DFT results

Crystal; Symmetry; Functional; Mean atomic volume [Å³ per atom]
WMoRu5Ag; Amm2, No. 38; hybrid DFT (HSE06); 14